DFT results

We ran r2SCAN+rVV10 on triclinic ordered Sb2Se2.625S0.375 (space group #2) and found that its mean net atomic charge of Sb from Bader analysis is 1.04 e, its mean net atomic charge of Se from Bader analysis is -0.67 e and its mean net atomic charge of S from Bader analysis is -0.85 e.
We ran r2SCAN+rVV10 on monoclinic CuTe2Br (space group #14) and found that its K0 is 23 GPa.